Calculated properties

Formula; Space group; System; Method; Remark; Distance between the Co-Co neighbours that the load stretches most (at 8.8% tensile strain) [Å]; Distance between the Co-Co neighbours that the load stretches most (at 10% tensile strain) [Å]; Distance between the Co-Co neighbours that the load stretches most (at 10.6% tensile strain) [Å]; Distance between the Co-Co neighbours that the load stretches most (at 11.2% tensile strain) [Å]; Distance between the Co-Co neighbours that the load stretches most (at 11.9% tensile strain) [Å]; Distance between the Co-Co neighbours that the load stretches most (at 12.5% tensile strain) [Å]
Co; P63/mmc; in tension along [2-1-13], other stresses relaxed; PBEsol; past the first instability in PBEsol; 2.648; 2.682; 2.701; 2.720; 2.740; 2.763